Simulation summary

With vdW-DF, we obtain for tetragonal Ti$_{2}$PdZn in P4/mmm (-1% biaxial strain in the (001) plane) a volume of 16.3 Å³/atom.
Calculations on rhombohedral GePbCSn in R3m with rev-vdW-DF2 yield a formation energy of 0.81 eV/atom.
Calculations on trigonal PbGe$_{3}$ in P3m1 with PBE yield a formation energy of 0.20 eV/atom.
Calculations on monoclinic TaAl in C2/m with PBEsol yield a lattice constant a of 10.69 Å, a lattice constant b of 2.815 Å, a lattice constant c of 5.002 Å, a density of 10.38 g/cm³, a mean distance to the nearest neighbour of 2.792 Å and a β of the conventional cell of 117.9 °.
Calculations on cubic YB$_{6}$ in Pm$\bar{3}$m (+2.25% biaxial strain in the (111) plane) with LDA yield a density of states within about 0.2 eV of the Fermi level of 0.118 states/eV per atom, an energy relative to the unstrained cell of 5.637 meV/atom and a mean in-plane stress, positive in tension of 4.418 GPa.
Calculations on InGaAl2N4 in Pm with PBE yield a density of 5.007 g/cm³, a mean distance to the nearest neighbour of 1.939 Å, a lattice constant a of 5.641 Å, a lattice constant b of 3.245 Å, a lattice constant c of 5.659 Å and a β of the conventional cell of 109.5 °.
Calculations on orthorhombic AlB$_{3}$As$_{4}$ in Imm2 with PBE+D3(BJ) yield a density of 3.916 g/cm³, a mean distance to the nearest neighbour of 2.011 Å, a lattice constant a of 3.515 Å, a lattice constant b of 13.83 Å, a lattice constant c of 6.264 Å and a mean distance from the As site to its first shell of neighbours of 2.013 Å.
Calculations on rhombohedral Sc$_{3}$HfRu$_{8}$ in R3m with r2SCAN+SOC yield a density of states within about 0.4 eV of the Fermi level of 0.962 states/eV per atom.